C10H6Cl2N2S2 in P-1, at 1 GPa by PBEsol+D3(BJ) → hole effective mass m_h* harmonically averaged over directions 4.015 m_0
C₈H₂₆Al₂N₄ in P1̄, pressure: 1.5 GPa by rVV10 (remark: doubtful) → hole effective mass m_h* harmonically averaged over directions 2.914 m_0
C₇H₄Cl₂O in P2₁, (001) plane strained biaxially by -3% by HISS (remark: doubtful) → hole effective mass m_h* harmonically averaged over directions 2.360 m_0
ZrSi4C5 in R3m by GGA-PBEsol → hole effective mass m_h* harmonically averaged over directions 0.334 m_0